DFT results

MnCO3 (manganese carbonate) (#13), neutral manganese-site vacancy (VMn), 40-atom supercell, referenced to the pure elements by HSE06 hybrid DFT (remark: not the ground state; doubtful: it includes the strain energy of another functional's geometry) => formation energy 6.0 eV
(001)-oriented Al1 Fe2 surface (#141), slab thickness = 5.6 Å by GAM (remark: doubtful: it includes the strain energy of another functional's geometry) => surface energy per unit area 2.4 J/m2
ordered SrMg0.5Zn0.5, (110)-oriented film, thickness ≈ 14 Å, indices referred to the ordered cell by DFT (PBEsol) => calculated electronic band gap 0.0 eV
Ag1 B1 Se2, neutral selenium-site vacancy (VSe) (4-fold site) in a sheet, calculated in a cell of 32 atoms by HSE12 (remark: doubtful) => conduction band minimum below the vacuum level 4.0 eV
Co1 Ni1 Si1 (#62), silicon-site magnesium (MgSi), substitution level 1/8 by HSE12 => electron spin polarization in an energy window around EF 1.87 %
Ta3W4 (I4/mmm) by r2SCAN+SOC (remark: doubtful: it includes the strain energy of another functional's geometry) => heat of formation -0.1 eV/atom
SrYAuSe3 (P21/m) by DFT (PBEsol) => calculated electronic band gap 0.3 eV
SrMgGa (Pnma) by DFT-LDA => average volume per atom 25 Å^3/atom
ordered In0.875Al0.125As (#25), neutral aluminum on the indium site (AlIn) (site 2 of 5), 32-atom supercell, referenced to the pure elements by HSE06 hybrid DFT => formation energy -0.4 eV
B1 Se1 Ta1 (#166) by HSE06+D3(BJ) => density of states N(E) averaged over approximately EF ± 0.2 eV 0.128 states/eV per atom
Cd1 O3 Zn2 (#36) by GW (G₀W₀@r2SCAN) => calculated electronic band gap 1.5 eV
Al2 Mo5 Ti1 (#166) by DFT-LDA => density of states N(E) averaged over approximately EF ± 0.4 eV 1.122 states/eV per atom
As1 Cs2 Mg2 P5 Zn6 (#42) by HSE06 hybrid DFT (remark: doubtful: it includes the strain energy of another functional's geometry) => energy of mixing ΔE_mix (reference states: CsMgZn3As3 and CsMgZn3P3, both in space group Pmm2) 5.003 meV atom⁻¹
(11-20)-oriented Cu1 Se2 Y1 surface (#156), slab thickness = 6.1 Å by N12-SX => calculated minimum direct band gap 2.207 eV
Hf2Nb2CN2 (Imm2), (100) surface, 6.6 Å film by r2SCAN meta-GGA => density of states N(E) averaged over approximately EF ± 0.2 eV 0.514 states/eV per atom
Hf1 S2 Se3 Te1 Zr2 (#8) by TM (remark: doubtful: it includes the strain energy of another functional's geometry) => heat of formation -1.4 eV/atom
In2Sb4Se4Te5 (Cm), sheet, 2 layers by PBEsol+D3(BJ) => calculated minimum direct band gap 0.341 eV
Cu1 Rh1 Si2 Zr1 (#119), copper-site zinc (ZnCu), substitution level 1/5 by HSE06 hybrid DFT => density of states N(E) averaged over approximately EF ± 0.4 eV 0.298 states/eV per atom
(11-20)-oriented Cs2 F6 Pb1 surface (#164), slab thickness = 6.4 Å by DFT (PBEsol) => ionization potential (IP) 7.9 eV
Ca1 Ga4 O7 (#15), gallium-site rhenium (ReGa) (site 2 of 2), substitution level 1/8 by r2SCAN+D3(BJ) => total spin magnetic moment of the cell 2 μ_B, highest spin magnetic moment among all atomic sites 0.993 μ_B
Al3 Rh2 Ru1 (#123), aluminum-site indium (InAl) (8-fold site), substitution level 1/12 by HSEsol => density of states N(E) averaged over approximately EF ± 0.4 eV 0.188 states/eV per atom
(100)-oriented Ir1 O4 Ta1 surface (#12), slab thickness = 17.8 Å by HSE06 hybrid DFT => conduction band minimum below the vacuum level 4.8 eV
Ag1 Al5 Co4 (#123) by DFT-LDA => calculated electronic band gap 0.0 eV
(010)-oriented Pt5 Ta1 surface (#65), slab thickness = 17.7 Å by DFT (PBEsol) => work function Φ 5.0 eV
(100)-oriented Ca1 Cu1 Ga2 Pd1 surface (#119), slab thickness = 8.5 Å by DFT (PBEsol) (remark: doubtful) => density of states N(E) averaged over approximately EF ± 0.2 eV 0.463 states/eV per atom
(100)-oriented As4 Ga3 In2 Sb1 surface (#119), slab thickness = 4.2 Å by r2SCAN meta-GGA => conduction band minimum below the vacuum level 3.9 eV
Bi1 Mg14 Mn1 (#187) by HSE06 hybrid DFT => density of states N(E) averaged over approximately EF ± 0.4 eV 0.388 states/eV per atom, electron spin polarization in an energy window around EF -6.09 %, highest spin magnetic moment among all atomic sites 4.622 μ_B
Cu1 Fe1 Hf2 (#123) by DFT (PBEsol) => net spin moment 0.0 μB per atom
O8 Ru3 Ti1 (#10), neutral oxygen-site vacancy (VO) (site 2 of 4), calculated in a cell of 48 atoms by r2SCAN meta-GGA => average outward displacement of the defect's nearest neighbors 0.255 Å, maximum host-atom displacement Δr_max 0.313 Å
Ba5InGa2 (Fmmm), Zn substituting for Ga, 1 in 8 by DFT (PBEsol) => substitution energy 0.6 eV
Co3 Ge1 Si3 (#8) by SevenNet-0 (machine-learned potential) => heat of formation -0.4 eV/atom
ZrTa2MoS8 (Pmm2), neutral S vacancy (next to 2 Mo and 1 Ta), 24-atom cell by DFT (PBEsol) => density of states N(E) averaged over approximately EF ± 0.4 eV 0.468 states/eV per atom, total spin magnetic moment of the cell 0.001 μ_B, highest spin magnetic moment among all atomic sites 0.001 μ_B